[transition-state theory on r²SCAN+rVV10] bare (010) surface plane of NiSi (Pnma indexing, shortest cell edge along b), Mo(CO)6 adsorbed, 1.13 nm² cell, gas at 10 Pa (remark: not checked against measurements; the slab has a lower form): log10(equilibrium coverage) of the molecularly adsorbed species at 250 °C, as a fraction of sites and with reactions neglected = -1.4
[r²SCAN+rVV10] bare Ru(0001), reaction C8H17S* → C8H16 + SH* at a full inhibitor layer of 1-octanethiol (bound by OctSH → C8H17S* + ½ H2; 5.7 per nm²), 1.57 nm² cell: Bader charge of the reacting S atom at the transition state = -0.54 e, Bader charge of the reacting H atom at the transition state = 0.17 e
[r²SCAN+rVV10] O-precovered Mo(110) (θ = 0.5 ML, threefold hollows, 2×1 structure), reaction MoO2Cl2 → MoO2Cl* + Cl*, 1.12 nm² cell (remark: its electronic state is in doubt; other bonds change too): Bader charge of the reacting Cl atom at the transition state = -0.59 e
[HSE06-D3(BJ)//r²SCAN+rVV10] OH-terminated amorphous HfO2 (6.7 OH nm⁻²), reaction O-H* + Hf(NEtMe)4 → O-Hf(NEtMe)3* + HNEtMe (Hf(NEtMe)4 = tetrakis(ethylmethylamido)hafnium) at a full inhibitor layer of ethanol (bound by EtOH + OH* → C2H5O* + H2O; 5.9 per nm²), 1.19 nm² cell (remark: not checked against measurements; a lower path may exist; crowded by its periodic images; from a constrained structure, not a true saddle; one patch of a glass that a learned potential made): barrier height measured from the adsorbed state = 5.57 eV
[transition-state theory on optB88-vdW//r²SCAN+rVV10] W(110) (clean surface), tetraisopropoxohafnium adsorbed on a full inhibitor layer of butanethiol (bound by BuSH → C4H9S* + ½ H2; 6.1 per nm²), less one molecule per cell,, 1.48 nm² cell, gas at 10 Pa (remark: not checked against measurements; the reference layer relaxed to a lower form; with estimated vibrations): log10(equilibrium coverage) of the molecularly adsorbed species at 250 °C, as a fraction of sites and with reactions neglected = -6.8
[transition-state theory on r²SCAN+rVV10] TiN (100), bare, reaction Ru(tmm)(CO)3 → Ru(tmm)(CO)2* + CO* (Ru(tmm)(CO)3 = tricarbonyl(trimethylenemethane)ruthenium) at a full inhibitor layer of CF3C2H4SH (bound by CF3C2H4SH → C3H4SF3* + ½ H2; 5.6 per nm²), less one molecule per cell,, 1.78 nm² cell, gas at 10 Pa (remark: not checked against measurements; a structure isn't fully relaxed; from a constrained structure, not a true saddle; with estimated vibrations): log10 of the fraction of impinging molecules that react at 250 °C = -29.3
[optB88-vdW//r²SCAN+rVV10] Cu(100) (clean surface), reaction [C4H9S]* + Hf(NMe2)4 → NMe2* + [C4H9S]Hf(NMe2)3* (Hf(NMe2)4 = tetrakis(dimethylamido)hafnium) at a full inhibitor layer of butanethiol (bound by BuSH → C4H9S* + ½ H2; 5.9 per nm²), 1.01 nm² cell (remark: not checked against measurements; a product has no bond to the surface, and might desorb; a surface atom is drawn up, over an unknown barrier): ΔE, separated reactants → adsorbed products = 0.90 eV
[transition-state theory on HSE06-D3(BJ)//r²SCAN+rVV10] OH-terminated amorphous SiO2 (4.1 OH nm⁻²), H2O adsorbed on a full inhibitor layer of octylphosphonic acid (bound by OctPO3H2 + OH* → PC8H18O3* + H2O; 4.1 per nm²), 1.45 nm² cell (remark: r2SCAN+rVV10 missed its lab check on layers' densities and losses; one patch of a glass that a learned potential made; the reference surface relaxed to a lower form; the slab has a lower form): Arrhenius Ea for molecular desorption at 250 °C = 0.76 eV, log10(k_des/s⁻¹) for molecular desorption at 150 °C = 8.5, log10(k_des/s⁻¹) for molecular desorption at 250 °C = 10.2, log10(k_des/s⁻¹) for molecular desorption at 350 °C = 11.4, log10(k_des/s⁻¹) for molecular desorption at 450 °C = 12.2
[HSE06-D3(BJ)//r²SCAN+rVV10] amorphous MoO3 with an OH density of 4.1 nm⁻², as a model of native Mo oxide, reaction O-[C4H12NSi]* + HfCl4 → O-HfCl3* + [C4H12NSi]Cl at a full inhibitor layer of bis(dimethylamino)dimethylsilane (bound by SiMe2(NMe2)2 + H* → SiC4H12N* + C2H7N; 2.0 per nm²), less one molecule per cell,, 1.46 nm² cell (remark: not checked against measurements; a surface atom is drawn up, over an unknown barrier; from a constrained structure, not a true saddle; one patch of a glass that a learned potential made; the reference layer relaxed to a lower form): ETS relative to the separated reactants = 0.64 eV, barrier height measured from the adsorbed state = 1.81 eV
[HSE06-D3(BJ)//r²SCAN+rVV10] Si(100)-(2×1) surface with one NH2 and one H per dimer and all NH2 groups aligned on one side of the row, reaction [C4H9S]* + Ru(EtCp)2 → EtCp* + [C4H9S]Ru(EtCp) (Ru(EtCp)2 = bis(ethylcyclopentadienyl)ruthenium) at a full inhibitor layer of butanethiol (bound by BuSH + NH2* → C4H9S* + NH3; 3.4 per nm²), less one molecule per cell,, 1.18 nm² cell (remark: not checked against measurements): ΔEr for non-interacting reactants going to non-interacting products = 2.47 eV
[transition-state theory on r²SCAN+rVV10] model Ru native oxide: disordered RuO2 overlayer on Ru(0001), 3.8 OH per nm², reaction HfCl4 → HfCl3* + Cl* at a full inhibitor layer of 3-hexyne (bound by hexyne → C6H10*; 0.6 per nm²), 1.57 nm² cell, gas at 10 Pa (remark: not checked against measurements; one patch of a glass that a learned potential made; the product can fall back, so it assumes a further step that takes 1 s; with estimated vibrations): log10 of net reaction events per site per second at 150 °C, disregarding competing reactions = -6.5, log10 of net reaction events per site per second at 250 °C, disregarding competing reactions = -5.3, log10 of net reaction events per site per second at 350 °C, disregarding competing reactions = -4.4
[transition-state theory on HSE06-D3(BJ)//r²SCAN+rVV10] Si0.5Ge0.5(100)-(2×1), with one H on each dimer atom, reaction Si-H* + MoO2Cl2 → Si-(MoO2Cl2·H)*, 1.22 nm² cell, gas at 10 Pa (remark: r2SCAN+rVV10 missed its lab check on sticking probabilities; one random arrangement of the alloy; the product can fall back, so it assumes a further step that takes 1 s; with estimated vibrations): log10 of net reaction events per site per second at 150 °C, disregarding competing reactions = -3.9, log10 of net reaction events per site per second at 250 °C, disregarding competing reactions = -5.8, log10 of net reaction events per site per second at 350 °C, disregarding competing reactions = -7.0, log10 of net reaction events per site per second at 450 °C, disregarding competing reactions = -7.9